Calculated properties

r2SCAN+rVV10 predicts that the surface of monoclinic P21/c HfO2 cut parallel to the (100) plane (with water at a chemical potential of -1.5 eV from a free molecule's energy at 0 K, lowest termination found) (remark: this method missed its lab check) has a surface energy of 1.68 J/m². r2SCAN+rVV10 gives the (111) surface of brookite (Pbca) TiO2 (long axis a, bare, lowest termination found) (remark: not checked against measurements) a surface energy of 1.22 J/m². r2SCAN+rVV10 predicts that the surface of monoclinic P21/c Hf0.5Zr0.5O2 cut parallel to the (-101) plane (with water at a chemical potential of -1.5 eV from a free molecule's energy at 0 K, lowest termination found) (remark: this method missed its lab check) has a surface energy of 1.59 J/m². r2SCAN+rVV10 gives the (10-10) surface of α (corundum, R-3c) Al2O3 (with water at a chemical potential of -1.5 eV from a free molecule's energy at 0 K, lowest termination found) (remark: this method missed its lab check) a surface energy of 2.02 J/m². r2SCAN+rVV10 gives the (101) surface of polar orthorhombic (Pca21) ZrO2 (polar axis c, with water at a chemical potential of -1.0 eV from a free molecule's energy at 0 K, lowest termination found, mean of both sides, with H⁺ taken off on the polarization's positive face and H⁺ added on its negative one) (remark: this method missed its lab check) a surface energy of 1.19 J/m². r2SCAN+rVV10 predicts that the (100) surface of rock salt (Fm-3m) MgO (with water at a chemical potential of -1.0 eV from a free molecule's energy at 0 K, lowest termination found) (remark: this method missed its lab check) has a surface energy of 1.27 J/m². r2SCAN+rVV10 predicts that the (100) surface of body-centred tetragonal (P42/mnm) AlN (bare, lowest termination found) (remark: not checked against measurements) has a surface energy of 1.94 J/m².